compound; space group; functional; result; lab value
CuAgBi; P-1; r2SCAN+rVV10; "density ρ 9.87 g cm⁻³; energy relative to competing phases 49 meV atom⁻¹; atomisation energy per atom 3.23 eV atom⁻¹; D(EF) 0.27 per eV per atom"; -
Na₃Os₂Sb₅; No. 14; r2SCAN meta-GGA; "density ρ 6.73 g cm⁻³; energy relative to competing phases 238 meV atom⁻¹; atomisation energy per atom 3.27 eV atom⁻¹; D(EF) 0.33 per eV per atom"; -
GeTa2O7; Pnna; r2SCAN+rVV10; "density ρ 8.30 g cm⁻³; energy relative to competing phases 78 meV atom⁻¹; atomisation energy per atom 6.75 eV atom⁻¹"; -
Mg₂Ti₂Se₅; No. 12; r2SCAN+rVV10; "density ρ 4.81 g cm⁻³; energy relative to competing phases 35 meV atom⁻¹; atomisation energy per atom 4.38 eV atom⁻¹; D(EF) 0.15 per eV per atom"; -
Ni3Pd5; P4/mmm; r2SCAN meta-GGA; "density ρ 10.93 g cm⁻³; energy relative to competing phases 18 meV atom⁻¹; atomisation energy per atom 4.31 eV atom⁻¹; D(EF) 1.01 per eV per atom"; -
CrTeI; No. 92; r2SCAN+rVV10; "density ρ 5.79 g cm⁻³; energy relative to competing phases 49 meV atom⁻¹; atomisation energy per atom 3.06 eV atom⁻¹"; -
Be₃Al₂C₃; No. 160; r2SCAN meta-GGA; "density ρ 2.93 g cm⁻³; energy relative to competing phases 106 meV atom⁻¹; atomisation energy per atom 5.33 eV atom⁻¹"; -
B20 CoSi; P213; r2SCAN meta-GGA; "density ρ 6.88 g cm⁻³; energy relative to competing phases -104 meV atom⁻¹; atomisation energy per atom 5.16 eV atom⁻¹; D(EF) 0.14 per eV per atom"; density = 6.6 g/cm³ (cubic)